| compound | space group | system | functional | result |
|---|---|---|---|---|
| TaNiGe | P4/nmm, No. 129 | - | PBEsol+DMFT | largest long-lived d-shell local moment in the paramagnetic state 0.107 Bohr magnetons; largest instantaneous d-shell magnetic moment 0.984 Bohr magnetons; mass enhancement m*/m 1.202 |
| Pt3AlNi4 | Pmm2 | - | PBEsol+DMFT | largest long-lived d-shell local moment in the paramagnetic state 0.410 Bohr magnetons; largest instantaneous d-shell magnetic moment 1.048 Bohr magnetons; mass enhancement m*/m 1.933 |
| Sn<sub>2</sub>MoSe<sub>2</sub>Te<sub>4</sub> | P3m1, No. 156 | - | PBEsol+DMFT | largest long-lived d-shell local moment in the paramagnetic state 0.000 Bohr magnetons; largest instantaneous d-shell magnetic moment 1.761 Bohr magnetons; mass enhancement m*/m 1.002 |
| orthorhombic SrCuO<sub>2</sub> | - | -1% uniaxial deformation along [010] | PBEsol+DMFT | largest long-lived d-shell local moment in the paramagnetic state 0.926 Bohr magnetons; largest instantaneous d-shell magnetic moment 0.972 Bohr magnetons |